First-principles data

We ran v2-sregTM on tetragonal Y-Hf-Ga compound Y<sub>2</sub>HfGa<sub>2</sub> (100) (P4/mbm) (7.3 Å film) and found that its work function is 3.07 eV. We ran HSE06 hybrid DFT on tetragonal Sc-Rh-Sn compound Sc<sub>5</sub>Rh<sub>4</sub>Sn (110) (P4/mmm) (8.9 Å film) and found that its work function is 3.88 eV. We ran r²SCAN+rVV10 on the (010) surface of V6Mo2Mn (C2/m) (4.3 Å film) and found that its work function is 4.79 eV. We ran r²SCAN+rVV10 on the (10-10) surface of Sc4PdNi3 (R-3m) (5.2 Å film) and found that its work function is 3.39 eV. When tetragonal Si<sub>2</sub>C (100) (I-4m2) (4.9 Å film) is calculated with r2SCAN meta-GGA, the work function is 5.22 eV. When a (100) slab of HfGeTe (about 10 Å thick, with Sn for the outermost Ge) is calculated with HSEsol+SOC (remark: doubtful), the work function is 4.39 eV. When a (100) slab of Ca-Ag-In compound Ca<sub>2</sub>AgIn (about 10 Å thick ({110} on the underlying cubic axes), with Sr for the outermost Ca) is calculated with r2SCAN meta-GGA, the work function is 2.87 eV. When the (311) surface of L12 AuCu3 (Pm-3m) (5.6 Å film) is calculated with HSE06 hybrid DFT, the work function is 4.56 eV. We ran r2SCAN meta-GGA on a (101) slab of lanthanum titanium nitride La<sub>3</sub>Ti<sub>2</sub>N<sub>6</sub> (about 8 Å thick (on the ordered crystal's own axes)) and found that its work function is 4.08 eV. We ran N12 on Nb<sub>2</sub>CuC MAX phase (11-20) (6.2 Å film) and found that its work function is 2.99 eV. We ran DFT (PBEsol) on hexagonal zirconium titanium antimonide ZrTi<sub>6</sub>Sb<sub>6</sub> (10-11) (P6/mmm) (8.6 Å film) and found that its work function is 4.11 eV. We ran r²SCAN+SOC on tetragonal Ba-Ag-Sn compound BaAgSn (100) (P4/nmm) (7.3 Å film) and found that its work function is 2.85 eV. We ran DFT (PBEsol) on orthorhombic Au-Sn compound Au<sub>3</sub>Sn<sub>2</sub> (010) (Fdd2) (10.4 Å film) and found that its work function is 4.41 eV. When the (001) surface of La5Ga2 (C2/c) (8.7 Å film) is calculated with r2SCAN meta-GGA, the work function is 2.70 eV. When tetragonal barium yttrium oxide BaY<sub>2</sub>O<sub>2</sub> (101) (I4/mmm) (7.7 Å film) is calculated with r²SCAN+rVV10, the work function is 2.58 eV. We ran DFT (PBEsol) on the (0001) surface of CaIrO3 (R-3) (4.8 Å film) and found that its work function is 1.69 eV.